Computed values

| Compound | Space group | System | Functional | Calculated minimum vertical band gap [eV] | experiment |
|---|---|---|---|---|---|
| InGa2P2As | Imm2 | - | HSE06@PBE | 1.510 | - |
| wurtzite zinc monoselenide | P6_3mc | - | GLLB-SC | 2.333 | band gap = 2.8 eV (wurtzite) |
| ordered AlAs0.5P0.5 | Pmc2_1 | (010) face, film 6.8 angstroms in thickness | PBE | 1.600 | - |
| GeSiO4 | P-421m | (100) surface, 8.5 Å film | optB88-vdW | 3.052 | - |